HSE06 on r2SCAN+rVV10 geometries gives a 7-layer stack of H-MoTe2 in AbA BcB CaC AbA BcB CaC AbA stacking (sites lettered from the bottom, anions in capitals) (remark: not checked against measurements) an average electrostatic potential at the atoms of layer 2 relative to those of layer 1 (layers numbered from the bottom) of -43.2 mV, an average electrostatic potential at the atoms of layer 3 relative to those of layer 2 (layers numbered from the bottom) of -53.0 mV, an average electrostatic potential at the atoms of layer 4 relative to those of layer 3 (layers numbered from the bottom) of -53.5 mV, an average electrostatic potential at the atoms of layer 5 relative to those of layer 4 (layers numbered from the bottom) of -53.5 mV, an average electrostatic potential at the atoms of layer 6 relative to those of layer 5 (layers numbered from the bottom) of -53.4 mV and an average electrostatic potential at the atoms of layer 7 relative to those of layer 6 (layers numbered from the bottom) of -59.1 mV. r2SCAN+rVV10 gives a 5-layer stack of BN in Ab Ba Cb Ba Ab stacking (sites lettered from the bottom, anions in capitals) (remark: not checked against measurements) an average electrostatic potential at the atoms of layer 2 relative to those of layer 1 (layers numbered from the bottom) of 22.5 mV, an interlayer charge transfer (electrons moving from layer 1 up to layer 2) of -0.17 ×10¹² cm⁻², an average electrostatic potential at the atoms of layer 3 relative to those of layer 2 (layers numbered from the bottom) of -117.9 mV, an interlayer charge transfer (electrons moving from layer 2 up to layer 3) of 3.27 ×10¹² cm⁻², an average electrostatic potential at the atoms of layer 4 relative to those of layer 3 (layers numbered from the bottom) of 117.9 mV and an interlayer charge transfer (electrons moving from layer 3 up to layer 4) of -3.27 ×10¹² cm⁻². rev-vdW-DF2 predicts that a stack of α-In2Se3-type In2S3 (fourfold side down), α-In2Se3-type In2S3 (fourfold side down) and α-In2Se3-type In2S3 (fourfold side up) (bottom to top) in AbBcA BcCaB CbAaC stacking (sites lettered from the bottom, anions in capitals) (remark: not checked against measurements; rough, as the gap is nearly or fully closed) has an average electrostatic potential at the atoms of layer 2 relative to those of layer 1 (layers numbered from the bottom) of -1126.1 mV and an average electrostatic potential at the atoms of layer 3 relative to those of layer 2 (layers numbered from the bottom) of 96.3 mV. r2SCAN+rVV10 gives 3-layer WS2 with AbA BcB AbA stacking (sites lettered from the bottom, anions in capitals) (remark: not checked against measurements) an average electrostatic potential at the atoms of layer 2 relative to those of layer 1 (layers numbered from the bottom) of -46.2 mV, an interlayer charge transfer (electrons moving from layer 1 up to layer 2) of 1.62 ×10¹² cm⁻², an average electrostatic potential at the atoms of layer 3 relative to those of layer 2 (layers numbered from the bottom) of 46.2 mV and an interlayer charge transfer (electrons moving from layer 2 up to layer 3) of -1.62 ×10¹² cm⁻². rev-vdW-DF2 with spin-orbit coupling predicts that a 5-layer stack of MoS2 in AbA BcB AbA BcB CaC stacking (sites lettered from the bottom, anions in capitals) (remark: not checked against measurements) has an average electrostatic potential at the atoms of layer 2 relative to those of layer 1 (layers numbered from the bottom) of -51.1 mV, an average electrostatic potential at the atoms of layer 3 relative to those of layer 2 (layers numbered from the bottom) of 60.1 mV, an average electrostatic potential at the atoms of layer 4 relative to those of layer 3 (layers numbered from the bottom) of -61.9 mV and an average electrostatic potential at the atoms of layer 5 relative to those of layer 4 (layers numbered from the bottom) of -71.1 mV. optB86b-vdW gives a 5-layer stack of WSe2 in AbA CaC AbA BcB CbC stacking (sites lettered from the bottom, anions in capitals) (remark: not checked against measurements) an average electrostatic potential at the atoms of layer 2 relative to those of layer 1 (layers numbered from the bottom) of 57.2 mV, an average electrostatic potential at the atoms of layer 3 relative to those of layer 2 (layers numbered from the bottom) of -49.4 mV, an average electrostatic potential at the atoms of layer 4 relative to those of layer 3 (layers numbered from the bottom) of -50.1 mV and an average electrostatic potential at the atoms of layer 5 relative to those of layer 4 (layers numbered from the bottom) of -9.8 mV. rev-vdW-DF2 predicts that 4L-MoSe2 (AbA CaC AbA BcB) (sites lettered from the bottom, anions in capitals) (remark: not checked against measurements) has an average electrostatic potential at the atoms of layer 2 relative to those of layer 1 (layers numbered from the bottom) of 61.4 mV, an average electrostatic potential at the atoms of layer 3 relative to those of layer 2 (layers numbered from the bottom) of -52.7 mV and an average electrostatic potential at the atoms of layer 4 relative to those of layer 3 (layers numbered from the bottom) of -63.5 mV. rev-vdW-DF2 predicts that a 4-layer stack of InSe in AbbA BccB CaaC BccB stacking (sites lettered from the bottom, anions in capitals) (remark: not checked against measurements) has an average electrostatic potential at the atoms of layer 2 relative to those of layer 1 (layers numbered from the bottom) of 11.4 mV, an average electrostatic potential at the atoms of layer 3 relative to those of layer 2 (layers numbered from the bottom) of -9.3 mV and an average electrostatic potential at the atoms of layer 4 relative to those of layer 3 (layers numbered from the bottom) of -8.8 mV.